Task: estimate the PBEsol result for the (11-20) surface plane of BaRhBiO6 (space group No. 149) (5.4 Å thick film).
Answer: electron affinity 5.63 eV